First-principles data

r2SCAN+rVV10 with PBEsol's Born charges and ε∞ run on rutile TiO2 with 2 Sr for Ti and 2 O vacancies in 8 formula units, lowest arrangement found, stress-free, space group P1, the ideal rutile cell's axes a ≤ b, single domain at 0 K and fixed strain (remark: this method missed its lab check; the rutile cell is probably only metastable; the rutile cell is partly reconstructed; functionals give different forms of the rutile cell; undoped rutile TiO2 comes out much too soft) finished: lowest principal static permittivity = 12.0, middle principal static permittivity = 24.9, highest principal static permittivity = 30.7
HSE06 on r2SCAN geometries run on amorphous 4:2:3 indium-gallium-zinc oxide, Zn atom (bonded to 3 O; to 4 O without the defect; 1.73 Å from the defect) at an O vacancy holding one H (charge -1; as H on metal; the missing O was bonded to 2 In and 2 Ga; nearest metals In at 1.5 Å, Zn at 1.7 Å, In at 2.3 Å, Ga at 2.8 Å and Ga at 3.7 Å) (remark: such values missed their lab check; a learned potential made the glass; metals trap two of the electrons, and in HSE06 such forms are almost never as stable as charge +1; the sign means little, as η is near 1) finished: quadrupole coupling C_Q of ⁶⁷Zn = 20.8 MHz
r2SCAN run on amorphous-phase In2O3, O atom (bonded to 4 In; 3.10 Å from the defect) at an O vacancy holding two H (charge +2; as one H on metal and a hydroxyl; the missing O was bonded to 4 In; nearest metals In at 1.9 Å, In at 2.2 Å, In at 2.3 Å, In at 2.5 Å and In at 3.7 Å) (remark: such values missed their lab check; a learned potential made the glass) finished: quadrupole coupling C_Q of ¹⁷O = -2.27 MHz, field-gradient asymmetry η = 0.33
r2SCAN+rVV10//rev-vdW-DF2 run on the reaction Al(N(CH3)2)3F* → Al(N(CH3)2)3* + F* on Al-terminated RuAl(100) (remark: this method puts whole depositions too far uphill) finished: reaction energy (each species adsorbed separately) = 0.34 eV
HSE06 on r2SCAN+rVV10 geometries run on 2H-WS2 (P63/mmc) with As on 6.25% of the S sites (2.3×10²¹ cm⁻³), bulk layered crystal, periodic array of neutral dopants, at the undoped r2SCAN+rVV10 lattice, no spin-orbit coupling (remark: this method missed its lab check) finished: optical effective mass along c (undoped host with as many holes in rigid bands) = 1.11 m_e, optical effective mass perpendicular to c (undoped host with as many holes in rigid bands) = 0.677 m_e
ωB97M-V//ωB97X-D3(BJ) run on gaseous TiCl4(PH3), name: tetrachloro(phosphine)titanium finished: change in the anion's energy on relaxing from the neutral's geometry = -0.51 eV
transition-state theory on r2SCAN+rVV10 run on amorphous Al2O3 surface bearing 7.2 OH groups per nm², reaction C5HF6O2* + H* → Hhfac at a full inhibitor layer of hexafluoroacetylacetone (enol) (bound by Hhfac + OH* → C5HO2F6* + H2O; 2.7 per nm²), 1.11 nm² of surface per supercell (remark: this method missed its lab check on layers' densities and losses; one patch of a glass that a learned potential made; the slab has a lower form) finished: log10 of the rate constant of desorption of the gaseous product in s⁻¹ (250 °C) = 9.9
BEEF-vdW on rescaled rev-vdW-DF2 geometries run on single magnesium atom substituted into the tungsten lattice 1.5 Å beneath the (100) face (remark: the same calculation in rev-vdW-DF2 missed its lab check on pure metals) finished: substitution energy (Mg taken from solid Mg, W returned to solid W) = 1.49 eV, segregation energy (from the like site 4.6 Å deep, negative if this site is favored) = -0.20 eV
HSE06 run on L10 ZnPt (remark: not checked against measurements) finished: Fermi surface area summed over both spins = 28.3 Å⁻², mean Fermi velocity = 14.4 ×10⁵ m/s, density of states at the Fermi level = 0.184 states/(eV atom)
r2SCAN run on O-vacancy defect in amorphous Ga2O3 (remark: a learned potential made the glass; not checked against measurements; the RPA puts such levels lower in energy) finished: standard deviation over samples of the transition level (+2/0, between each charge's most stable site) = 0.15 eV
r2SCAN+rVV10 run on hydroxylated α-cristobalite SiO2(101) (single silanols, 4.9 OH/nm²), band of the bend of OH bonded to Si (mixed with the Si-O stretch of OH bonded to Si; one mode per cell) at the reacting site before the step O-SiH3* + H2O → O-SiH2(OH)* + H2 (earlier: SiH3(NiPr2) binds at O-H and loses NiPr2 as HNiPr2), computational cell 1.6 nm² in area finished: share of the named motion in the band = 55 %
DD-r2SCAN run on beta-Si3N4 (space group P63/m), C on N's site next to interstitial O, in its lowest form at each charge (remark: not checked against measurements) finished: lowest principal value of the elastic dipole (positive if it expands the crystal) (charge +1, Fermi level at the valence band top) = 7.9 eV, middle principal value of the elastic dipole (positive if it expands the crystal) (charge +1, Fermi level at the valence band top) = 23.7 eV, highest principal value of the elastic dipole (positive if it expands the crystal) (charge +1, Fermi level at the valence band top) = 31.1 eV
r2SCAN run on RuSi (space group Pm-3m), interstitial F, most stable site, F next to 1 Si, host Si displaced off the lattice sites, F taken from F2 gas (remark: not checked against measurements) finished: solution energy (without zero-point energy) = 2.32 eV, solution energy (with zero-point energy) = 2.37 eV
CCSD(T)//ωB97X-D3(BJ) run on dissociative electron attachment to gas-phase NiO producing Ni⁻ and O (remark: not checked against measurements; some of this molecule's thresholds have a large triples correction) finished: thermochemical threshold energy at 0 K = 2.90 eV
r2SCAN run on InP (indium phosphide) (space group F-43m), compressive loading in the [111] direction, uniaxial stress state finished: transverse strain (along [1-10], at 0.8% compressive strain) = 0.2 %, transverse strain (along [1-10], at 2% compressive strain) = 0.5 %, transverse strain (along [1-10], at 4% compressive strain) = 1.0 %, transverse strain (along [1-10], at 6% compressive strain) = 1.5 %, transverse strain (along [1-10], at 8% compressive strain) = 2.0 %, transverse strain (along [1-10], at 10% compressive strain) = 2.6 %
r2SCAN+rVV10 run on shorted thin-film capacitor of wurtzite-structured Al0.67Sc0.33N(0001) with Ti-terminated TiN(111) as top and bottom electrodes, 8 cation planes thick, ordered alloy with zigzag chains of the rarer cation, rock-salt TiN strained to fit the film, abrupt single-domain model, with 2/3 N added for each outermost cation at its top interface, polarized toward the top interface, planes counted from the interface that the polarization points away from (remark: not checked against measurements; the electrode is strained by up to 5.6%) finished: out-of-plane polar cation-anion offset in cation plane 7 = 0.54 Å, out-of-plane polar cation-anion offset in cation plane 8 = 0.57 Å
harmonic transition-state theory on RPBE//rev-vdW-DF2 run on AlH(CH3)2* → Al(CH3)2* + H* on Al-terminated θ-CuAl2(001) with 21.9 Cu/nm² preadsorbed, slab area 1.46 × 10⁻¹⁴ cm² per cell (remark: the surface itself rearranges; the layer rearranges into a lower form than its reference; it may split as it lands; the layer has a lower arrangement that the search missed; the barrier may be too high, as the path starts above the reactants' lowest state; counts from the reactant's rearranged layer; the layer is metastable) finished: log10 of the forward rate constant in s⁻¹ (200 °C) = 0.9, log10 of the forward rate constant in s⁻¹ (300 °C) = 3.2, log10 of the forward rate constant in s⁻¹ (400 °C) = 4.8
r2SCAN run on amorphous In-Ga-Zn oxide (In:Ga:Zn = 1:1:4), O atom (bonded to 1 Ga and 3 Zn; 2.92 Å from the defect) at an O vacancy holding two H (charge 0; as two H on metals; the missing O was bonded to 2 Ga and 1 Zn; nearest metals Zn at 1.9 Å, Ga at 1.9 Å, Ga at 2.1 Å, Ga at 3.0 Å and Ga at 3.1 Å) (remark: such values missed their lab check; a learned potential made the glass; includes a lasting rearrangement of the glass) finished: quadrupole coupling C_Q of ¹⁷O = -3.68 MHz, field-gradient asymmetry η = 0.13
RPBE run on Si_Ni substitutional defect at the (111) twin boundary in MnP-type NiSi, a single antisite in a boundary cell of area 1.14 nm² (remark: not checked against measurements) finished: segregation energy from a substitutional site in bulk NiSi (negative if bound) (most stable site) = -1.17 eV
r2SCAN run on a-HfO2/a-Al2O3 interface with a nearby oxygen vacancy, 1.9 Å into the amorphous HfO2 from interface 1, total charge 0, reaction: the O vacancy + H2 → 2 H on its cations (remark: one path at one site in one model; not checked against measurements) finished: forward barrier = 0.10 eV, reverse barrier = 1.41 eV, reaction energy (final less initial state) = -1.30 eV
r2SCAN+rVV10 run on antipolar orthorhombic HfO2 (Pbca) with 12.5 cat.% La, 6.25 cat.% Ge and charge-compensating oxygen vacancies (3.12% of O sites), stress-free, Hf26La4Ge2O62 SQS supercell, one configuration (remark: not checked against measurements; the polar phase is strongly distorted) finished: energy relative to the polar Pca21 phase = -3.0 meV per formula unit
r2SCAN run on Ta3N5 (space group Cmcm), Ga on Ta's site, on the 8f site with 6 N neighbours at a mean 2.09 Å (remark: this charge state isn't settled) finished: distance from the Ga atom to its nearest neighbour, N (charge +1) = 1.93 Å, displacement of the Ga atom from the lattice site (charge +1) = 0.26 Å, distance from the Ga atom to its nearest neighbour, N (charge -2) = 1.92 Å, displacement of the Ga atom from the lattice site (charge -2) = 0.09 Å
harmonic transition-state theory on optB88-vdW//rev-vdW-DF2 run on reaction Ru(dmbd)(CO)3* → Ru(CO)3* + dmbd* on Ru(0001) precovered with 7.5 NH per nm², 1.59 nm² cell, dmbd: 2,3-dimethylbutadiene (remark: the same calculation in rev-vdW-DF2 missed its lab check on clean surfaces' barriers; a lower path may have been missed; only an estimate, as no saddle converged; may be too fast, as any rise to the separated fragments isn't counted) finished: log10 of the forward rate constant in s⁻¹ (200 °C) = 3.7, log10 of the forward rate constant in s⁻¹ (300 °C) = 5.7, log10 of the forward rate constant in s⁻¹ (400 °C) = 7.2, log10 of the reaction probability per collision from the gas (300 °C, if the layer doesn't block it) = 0.0
transition-state theory on r2SCAN+rVV10 run on amorphous TiO2 with 4.1 OH per nm², carrying the product of Ru(dmbd)(CO)3 → Ru(dmbd)(CO)2* + CO, H2 adsorbed, 1.46 nm² cell, gas at 10 Pa (remark: not checked against measurements; one patch of a glass that a learned potential made) finished: log10 of the equilibrium fractional coverage by the intact molecule, ignoring reactions (250 °C) = -6.8
r2SCAN+rVV10 run on hydroxylated monoclinic-phase HfO2 (-111), OH site density 2.3 per nm² terminal plus 2.3 per nm² bridging, reaction O-MoF5* + H2O → O-MoF4(OH)* + HF (co-reactant's ligand exchange; following O-H* + MoF6 → O-MoF5* + HF; the grafted Mo is bonded to two O of the surface), slab model with a 1.31 nm² lateral cell (remark: this method missed its lab check on barriers; a higher saddle may lie on the way; the barrier may be largely the molecule's release from another site; the reference surface relaxed to a lower form) finished: activation barrier (from the adsorbed state) = 1.92 eV, transition-state energy (relative to the separated reactants) = 0.45 eV, reverse barrier (from the adsorbed products) = 0.88 eV
r2SCAN+rVV10 run on otherwise H-terminated 4H-SiC(000-1) with bilayer steps, reaction CH3Cl(g) → CH3* + Cl* (dissociative adsorption; CH3 goes to the C atom and Cl to the Si atom) at an atom of a step's edge and a top atom bonded to it (bare Si and bare C), slab model with a 2.62 nm² lateral cell (remark: this method missed its lab check on barriers) finished: activation barrier (from the adsorbed state) = 0.81 eV, transition-state energy (relative to the separated reactants) = 0.22 eV, reverse barrier = 4.30 eV, overall barrier (largest rise from any state to a later one) = 0.81 eV
optB88-vdW//rev-vdW-DF2 run on reaction ring-C6* → chain-C6* on Si-terminated C54-TiSi2(111), chain-C6: a chain of bare carbon atoms, ring-C6: a ring of bare carbon atoms (remark: not checked against measurements; the surface itself rearranges) finished: reaction energy (each species adsorbed separately) = -0.80 eV
LDA run on B and Gd co-doped wurtzite AlN (16.7% and 16.7% of cation sites, respectively), stress-free, Al32B8Gd8N48 SQS supercell, one configuration finished: static permittivity perpendicular to c (at fixed strain) = 11.61, static permittivity along c (at fixed strain) = 14.02
harmonic transition-state theory on optB88-vdW//rev-vdW-DF2 run on elementary step CH2CCHCH* + O* → CH2CCHC* + OH* on Ir(111) (remark: the same calculation in rev-vdW-DF2 missed its lab check on barriers) finished: log10 of the forward rate constant in s⁻¹ (200 °C, per site at unit coverages) = -0.5, log10 of the forward rate constant in s⁻¹ (300 °C, per site at unit coverages) = 1.9, log10 of the forward rate constant in s⁻¹ (400 °C, per site at unit coverages) = 3.6, log10 of the backward rate constant in s⁻¹ (300 °C, per site at unit coverages) = 4.4
r2SCAN+rVV10 run on SiCl4 adsorbed at the bare (-111) face of monoclinic ZrO2, coverage 0.75 per nm², reacted: split into SiCl3 (on O and Zr) and Cl (on Zr), 1 Si-Cl bond opened (remark: not checked against measurements; other products may be lower) finished: reactive adsorption energy from the gas (negative if exothermic) = -2.92 eV
HSE06 on r2SCAN geometries run on AlAs (aluminum arsenide) (space group F-43m), antiphase domain boundary on (110), translated parallel to the fault from the ideal position, 10×10²⁰ valence-band holes per cm³ (remark: not checked against measurements; the cell has little or no gap) finished: fault energy = 760 mJ/m²
r2SCAN run on silicon-I, silicon-vacancy-assisted migration of silicon-site carbon, path: the lowest for long-range travel, charge -1 (remark: a rival form or path lies close; this method missed its lab check) finished: migration barrier at a hydrostatic volume change of -1.5% = 2.658 eV, migration barrier at a hydrostatic volume change of +1.5% = 2.783 eV, migration barrier at -2% biaxial strain in the (001) plane in the most favourable orientation = 2.344 eV, migration barrier at +2% biaxial strain in the (001) plane in the most favourable orientation = 2.444 eV, migration barrier at -1% strain under uniaxial stress along [110] in the most favourable orientation = 2.643 eV, migration barrier at +1% strain under uniaxial stress along [110] in the most favourable orientation = 2.626 eV